Q: What does r2SCAN give for RbIr₂Ge₂ [#139]?
A: The volume is 23 Å³/atom.

Task: estimate the r2SCAN result for CeRe₂SiC [#63].
Answer: largest atomic moment 0.66 μB, magnetisation 0.00 T, size of the spin polarisation at Fermi level 0.0 % and lead of parallel spins over the best other order -7 meV per magnetic atom

Q: What does r2SCAN give for W₄OsC₃ [#166]?
A: The magnetic moment is 0.0 μB/atom.

Task: estimate the PBE0 result for BaSnWO₆ [#149].
Answer: formation energy -2.3 eV/atom

Task: estimate the PBEsol result for RbNaHfF6 [P4/nmm].
Answer: magnetic moment 0.0 μB/atom

Task: estimate the r2SCAN+U result for Cs₂MnVF₆ [#187].
Answer: volume 17 Å³/atom

Task: estimate the r2SCAN result for MgCoO₂ [#12].
Answer: magnetic moment 0.1 μB/atom

Q: What does PBE give for TlF [P213]?
A: The density is 7.48 g/cm³, the energy above competing phases is 22 meV/atom and the cohesive energy is 3.30 eV/atom.
In experiments on TlF (Pbcm), the cohesive energy is 582 kJ/mol (heats of formation). In experiments on TlF (α), the density is 8.36 g/cm³.

Task: estimate the r2SCAN result for Mg₆CoO₈ [#225] (remark: the magnetic order is undecided).
Answer: largest atomic moment 0.88 μB, magnetisation 0.00 T and lead of parallel spins over the best other order -1 meV per magnetic atom

Task: estimate the HSEsol result for rock-salt silver iodide.
Answer: theoretical band gap 1.6 eV
Experiment gives AgI (cubic) a band gap of 2.8 eV.

Task: estimate the r2SCAN linear response, Monte Carlo result for NbV₂O₆ [#136] (transition: Curie).
Answer: Curie temperature by linear response 370 K

Q: What does HSE06 give for β-tantalum oxynitride [#14]?
A: The magnetic moment is 0.0 μB/atom.